Computed values

We ran r2SCAN on Ca2InO(OH)3 [P3m1] and found that its calculated density is 3.12 g/cm3, its cohesive energy Ec is 4.41 eV/atom and its DOS at the Fermi level is 0.036 per eV per atom.
When ScTaB4 [P6/mmm] is calculated with r2SCAN, the calculated VBM–CBM gap is 0.00 eV.